Computed values

Q: What does DFT (PBEsol) give for the band of the O-H stretch of weakly hydrogen-bonded OH bonded to Si (the higher in wavenumber of 2 such; one mode per cell) at the reacting site before the step O-MoCl4* + H2O → O-MoCl3(OH)* + HCl (earlier: MoCl5 binds at O-H and loses Cl as HCl) on alpha-cristobalite SiO₂ (101) surface carrying 4.9 × 10¹⁴ single silanols/cm² (computational cell 1.6 nm² in area) (remark: such values missed their lab check in r2SCAN+rVV10)?
A: The vibrational frequency in the harmonic approximation is 3494 1/cm.

Q: What does HSE06 at r²SCAN's lattice give for the hydrogen-palladium pair (Hᵢ–Pd_Si) in diamond cubic Si (charge 0, C1 symmetry, local vibrational mode: the highest of 2, mainly a stretch of Pd-H)?
A: The harmonic frequency calculated in the 64-atom host supercell with one k-point is 1641 1/cm.

Task: estimate the r2SCAN meta-GGA result for a carbon-for-oxygen substitution (C_O) in monoclinic HfO₂ (P2₁/c) (charge +3, at a 3-fold site of O, C1 symmetry, local vibrational mode: the highest of 2) (remark: its lab check passed, but had no case like this).
Answer: vibrational frequency in the harmonic approximation 1031 1/cm, harmonic vibrational wavenumber after ¹²C → ¹³C isotopic substitution of the defect's C 1006 1/cm and harmonic wavenumber after ¹⁶O → ¹⁸O isotopic substitution of one oxygen atom 1.39 Å from the defect's carbon 1014 1/cm

Task: estimate the RPBE at r²SCAN's lattice result for interstitial O next to interstitial O in beta-Si3N4 (P63/m) (charge -1, C1 symmetry, local vibrational mode: the only one, mainly a stretch of N-N).
Answer: vibrational frequency in the harmonic approximation 1224 1/cm